Calculated properties

crystal & case & theory & remark & gas-phase electronic contribution to ΔG‡ at 25 °C [kJ/mol] & solvation contribution to the Gibbs free energy of activation (implicit solvent, 25 °C) [kJ/mol] & ZPE correction to the activation free energy at 25 °C [kJ/mol] & thermal enthalpy contribution to the Gibbs free energy of activation at 25 °C [kJ/mol] & activation entropy term −TΔS‡ at 25 °C [kJ/mol] \\
\hline
the aqueous cleavage of the Si-O bond of Si(OH)3-OSiH3 (a cluster model of SiO2) by F⁻ & 1 further explicit water, etchant at 1 mol/L, associative path & ωB97M-V/SMD//B3LYP-D4 & this method missed its lab check; with so few waters the separated reactants lie too high, so the etchant seems too reactive & 15.0 & 25.6 & -3.4 & -2.5 & 5.1 \\
Si-N bond scission by aqueous HCl in SiF$_3$-N(SiH$_3$)$_2$ (a model cluster for Si3N4) & 3 more waters included explicitly, 1 mol dm⁻³ etchant with its components already associated, proceeds associatively & ωB97M-V/SMD//B3LYP-D4 & this method missed its lab check; ωB97M-V's Si-N barriers are far below those from measured etch rates & 26.1 & -24.8 & -3.2 & -0.6 & 56.4 \\
Si-N bond breaking by H2O (HF-assisted, aqueous, Si3N4 cluster model Si(NH$_2$)$_3$-NHSiH$_3$) & 3 added explicit waters, c(etchant) = 1 mol/L, along the associative path & ωB97M-V/SMD//B3LYP-D4 & this method missed its lab check; ωB97M-V's Si-N barriers are far below those from measured etch rates & 16.1 & -0.1 & 4.7 & -5.4 & 14.8 \\
aqueous-phase Si–Br cleavage through NH$_3$ attack on a Si(SiH$_3$)$_3$–Br cluster representing silicon after halogen etching & 3 added explicit waters, c(etchant) = 1 mol/L, along the associative path & ωB97M-V/SMD//B3LYP-D4 & this method missed its lab check & -21.8 & 3.6 & 6.8 & 1.9 & 50.0 \\